surface reaction CH3NH_ads → CH3_ads + NH_ads at the Co/Si-terminated (100) surface of CoSi
functional: rev-vdW-DF2
remark: not checked against measurements
reaction energy for separately adsorbed reactants and products: 0.17 eV

hydroxylated α-Al2O3 (0001) facet with bridge-bonded OH at a surface concentration of 15.3/nm², Cl atom (bonded to Al; accepting 2 H bonds from O; one of 3 alike) of intact adsorbed AlCl3, coverage = 0.73/nm2
functional: HSE06 ΔSCF on r2SCAN+rVV10 geometries
remark: its lab check passed, but had no case like this
Cl 2p3/2 XPS binding energy referred to the vacuum level of the surface before adsorption and calibrated to a single measured peak: 203.67 eV

the aqueous reaction H2O2 + GeF3(GeH3) → H2O + GeF3(OGeH3), undissociated molecules at 1 mol/L in pure water, no explicit solvent
functional: ωB97M-V/SMD//B3LYP-D4
remark: checked against only a few measurements
reaction free energy at 25 °C: -328.0 kJ mol⁻¹
reaction electronic energy: -341.6 kJ mol⁻¹

clean Ru(0001), reaction Ru(chd)(CO)3 → C9H7O3Ru* + H* (by C-H scission; Ru(chd)(CO)3 = tricarbonyl(1,3-cyclohexadiene)ruthenium) at a full inhibitor layer of acetic acid (bound by AcOH → C2H3O2* + ½ H2; 7.6 per nm²), less one molecule per cell,, at a gas pressure of 10 Pa, in a 1.57 nm² simulation cell
functional: transition-state theory on optB88-vdW//r2SCAN+rVV10
remark: not checked against measurements; a product has no bond to the surface, and might desorb; with estimated vibrations
log10 of the back-reaction rate constant in s⁻¹ at 250 °C: 3.2

InGaZnO4 (IGZO) in P2/m, Co substituting for Ga (Co_Ga), cation-ordered cell, M = 3 μB at charge +1, M = 4 μB at charge 0
functional: HSE06 hybrid DFT
remark: the spin is unsure; such barriers missed their lab check, and real ones can be far lower
classical electron-capture energy barrier from the crossing of the configuration-coordinate curves, initial charge +1: 0.49 eV

amorphous GaZnO_x (Ga/Zn = 2/1), O atom (bonded to 2 Ga and 2 Zn at 1.89 to 2.07 Å), defect-free quenched configuration #1
functional: r2SCAN with semicore states
remark: such values missed their lab check; a learned potential made the glass
C_Q (e²qQ/h) of ¹⁷O: 3.35 MHz

first transition state in the aqueous cleavage of the Si-O bond of Si(OPO(OH)2)(OSiH3)2-OSiH3 (a cluster model of SiO2) by F⁻, 3 further explicit waters, etchant at 1 mol/L, associative path; at this point: Si-F forms and H transfer
functional: ωB97M-V/SMD//B3LYP-D4
WBI(Si–O_leaving): 0.63
IAO charge on the central Si atom: 1.90 e
IAO charge on the leaving O: -1.01 e
Si-F WBO (bond being formed): 0.22

Zr(NMe2)4 adsorbed on Si0.5Ge0.5(100)-(2×1), with one H on each dimer atom, intact molecule, surface coverage 0.82 nm^-2
functional: ωB97M-V//r2SCAN+rVV10
remark: not checked against measurements; one random arrangement of the alloy
E_ads (negative for stable adsorption): -0.81 eV